DFT results

compound; space group; functional; lowest q = 0 optical phonon frequency ν_opt (minus sign if imaginary) [cm^-1]
C2 Mo3 N2 Zr1; C2/m, #12; PBEsol; 166.7
Ca2 Ge1 Ni2; C2/c, #15; PBEsol; 103.6
Ca1 Sc1 Se2; P4/nmm, #129; PET-MAD-S 1.6 (machine-learned potential); 57.58
Nb5 Ru1; P4/mmm, #123; PET-OMat-S (machine-learned potential); 75.45
Cu1 Pd2 Pt1; Cmcm, #63; PBEsol; 78.61
Pb3 S1 Se4 Sn2; I4/mmm, #139; MACE-MPA-0 (machine-learned potential); -42.98
La3 Ni1 Pt2 Sn2 Zn1; Amm2, #38; MACE-MPA-0 (machine-learned potential); 57.36
Hf1 Nb1 Ta1; P3m1, #156; PBEsol; 90.56
Al4 Ge2 La2 Rh1; I4/mmm, #139; PET-OMAD-S (machine-learned potential); 62.18
ordered In₀.₈Al₀.₂N; Cm, #8; PET-MAD-S 1.6 (machine-learned potential); 95.16
Ag1 Cu2 Sr1; R3m, #160; PET-MAD-S 1.6 (machine-learned potential); 78.25
Pb2 S3 Se3 Sn4; P-3m1, #164; MACE-MPA-0 (machine-learned potential); 12.38